DFT results

Q: What does r2SCAN+U give for monoclinic NiCO4 (space group P21)?
A: The gap slope with pressure is -23.9 meV/GPa, the calculated gap slope with log volume is 1.73 eV, the log moment slope with log volume is 0.06 and the hydrostatic bulk modulus is 72.4 GPa.

Task: estimate the r2SCAN result for monoclinic KSbO2 (space group C2/c).
Answer: gap slope with pressure -88.6 meV/GPa, calculated gap slope with log volume 2.06 eV, calculated least direct gap slope with log volume 2.19 eV and hydrostatic bulk modulus 23.3 GPa

Q: What does r2SCAN+rVV10 give for triclinic Bi2S6O21 (space group P-1)?
A: The gap slope with pressure is 73.6 meV/GPa, the calculated gap slope with log volume is -2.54 eV, the calculated least direct gap slope with log volume is -2.62 eV and the hydrostatic bulk modulus is 34.5 GPa.

Task: estimate the r2SCAN+rVV10 result for rhombohedral ScI3 (space group R-3).
Answer: gap slope with pressure -220 meV/GPa, calculated gap slope with log volume 3.10 eV, calculated least direct gap slope with log volume 1.05 eV and hydrostatic bulk modulus 14.1 GPa